Simulation summary

a hexagonal Ti₅Si₃(101̄1)/tetragonal PbTiO₃(100) junction was studied in r²SCAN+rVV10 (remark: this method failed a lab check: work of separation), where its work of separation W_sep equals 2.78 J m-2.
Ta in contact with a-Al₂O₃ was studied in r²SCAN (remark: a learned potential made the glass), where its work function of the separated electrode equals 3.926 eV and its work of separation with slabs frozen at the interface geometry equals 3.137 J m-2.
InAlAs₂(001) contacted by ZrAl₃ was studied in r²SCAN, where its specific interfacial energy equals 0.51 J m-2.
Al0.875Ga0.125Sb/InAs on InAs(001) was studied in HSE06 + spin-orbit coupling, where its CBM of the second layer relative to the first layer equals -1.337 eV, its VBM of the first layer relative to the second layer equals 0.279 eV, its theoretical band gap of the first layer equals 1.358 eV and its theoretical band gap of the second layer equals 0.300 eV.
(112̄0)-oriented Sc₃Si₅ contact on (001)-oriented silicon, with gallium substituted for silicon at the interface (sheet concentration of 0.56×10¹⁴ atoms/cm²) was studied in r²SCAN (remark: an idealized interface; this method failed its lab check), where its ΔSBH for electrons (doped − undoped) equals 0.05 eV.
a W(111) [Im3̄m]/trigonal La₂O₃(0001) junction was studied in r²SCAN+rVV10 (remark: this method failed a lab check: work of separation), where its work of separation W_sep equals 1.91 J m-2.
Within r²SCAN+rVV10 with HSE06 band edges, a tetragonal Mo₂N(001)/orthorhombic SiSe₂(010) Schottky contact (remark: this method failed a lab check: a barrier's change between two metals on one substrate) is found to have a barrier height ΦBn of 1.43 eV and a barrier height ΦBp of 1.22 eV.
the monoclinic InGa₃N₄(010) [wurtzite (11-20)]/hexagonal GaN(112̄0) interface was studied in r²SCAN+rVV10 with HSE06 band edges, where its VBM of the film relative to the substrate equals 0.27 eV and its CBM of the film relative to the substrate equals -0.75 eV.
a cubic AlP(110)/cubic Gd₂O₃(110) junction was studied in r²SCAN+rVV10, where its work of separation W_sep equals 2.12 J m-2, its shortest distance across the interface equals 1.78 angstrom and its interface dipole equals 3.24 eV.
Within r²SCAN, Si(111) contacted by TaNi₃ is found to have a specific interfacial energy of -0.04 J m-2.
Within r²SCAN with HSE06 band edges, NiAs2 on AlGaN2(0001) (remark: this method failed its lab check) is found to have a barrier height ΦBn of 1.73 eV and a barrier height ΦBp of 2.45 eV.
Ru(0001) on Bi2O3(−101) (bismite structure) was studied in r²SCAN+rVV10 (remark: this method failed a lab check: a work of adhesion's change between two substrates), where its work of separation W_sep equals 1.48 J m-2, its adhesion work (no more than twice the surface energy of the metal) equals 1.48 J m-2 and its wetting angle equals 123 °.
Within r²SCAN+rVV10, a film of K(110) on tetragonal zirconia-type ZrO₂(001) (remark: this method failed a lab check: a work of adhesion's change between two substrates) is found to have a work of separation W_sep of 0.59 J m-2, an adhesion work (no more than twice the surface energy of the metal) of 0.26 J m-2 and a wetting angle of 0 °.
Within r²SCAN with HSE06 band edges, 3C-SiC(110) contacted by ScSi (remark: this method failed its lab check) is found to have a barrier height ΦBn of 0.45 eV and a barrier height ΦBp of 1.77 eV.
F-43m TiCoSb(110) on P21/c As2Se3(010) was studied in r²SCAN+rVV10, where its work of separation W_sep equals 1.47 J m-2, its shortest distance across the interface equals 2.33 angstrom and its interface dipole equals -0.99 eV.
an orthorhombic Sb₂S₃(100)/cubic BeTe(110) junction was studied in r²SCAN+rVV10, where its work of separation W_sep equals 0.30 J m-2, its shortest distance across the interface equals 2.16 angstrom and its interface dipole equals -0.99 eV.
Within a dielectric-dependent hybrid + spin-orbit coupling, LaIn0.75Lu0.25O3/SrZrO3 on LaIn0.75Lu0.25O3(001) (remark: this method failed a lab check: barrier for electrons) is found to have a CBM of the second layer relative to the first layer of 0.035 eV.
an orthorhombic TiSi(210)/orthorhombic AlGaN₂(010) [wurtzite (10-10)] junction was studied in r²SCAN+rVV10 (remark: this method failed a lab check: work of separation), where its work of separation W_sep equals 2.11 J m-2.
GaP0.25Sb0.75/ZnSe0.625Te0.375 on InP(110) was studied in HSE06 + spin-orbit coupling (remark: this method failed a lab check: barrier for electrons), where its CBM of the second layer relative to the first layer equals -0.142 eV.
Within r²SCAN with HSE06 band edges, c-BN(110) contacted by CuGa₂ (remark: this method failed its lab check) is found to have a barrier height ΦBn of 2.34 eV and a barrier height ΦBp of 3.44 eV.
a film of CoAl(110) on Ta-ended TaB₂(0001) was studied in r²SCAN+rVV10, where its work of separation W_sep equals 5.04 J m-2, its adhesion work (no more than twice the surface energy of the metal) equals 5.04 J m-2, its wetting angle equals 27 ° and its interface spacing equals 2.11 angstrom.
the rhombohedral Ba₂NF(101̄4)/tetragonal AlInAs₂(100) [zincblende (110)] interface was studied in r²SCAN+rVV10 with HSE06 band edges, where its VBM of the film relative to the substrate equals 0.44 eV and its CBM of the film relative to the substrate equals 0.88 eV.
the interface of CdSe₀.₃₁₂₅Te₀.₆₈₇₅ with MgSe₀.₂₅Te₀.₇₅ (substrate: MgSe₀.₂₅Te₀.₇₅(110)) was studied in HSE06 + spin-orbit coupling, where its CBM of the second layer relative to the first layer equals 1.039 eV, its VBM of the first layer relative to the second layer equals 0.681 eV, its theoretical band gap of the first layer equals 1.124 eV and its theoretical band gap of the second layer equals 2.844 eV.
Within r²SCAN, C in place of Si at the interface of NiSi2(001) on Si(001) (1.69×10¹⁴ per cm²) (remark: another sort of site lies lower; an idealized interface; this method failed its lab check) is found to have a Schottky barrier height for electrons, φBn of 0.36 eV and a Schottky barrier height to p-type material, φBp of 0.42 eV.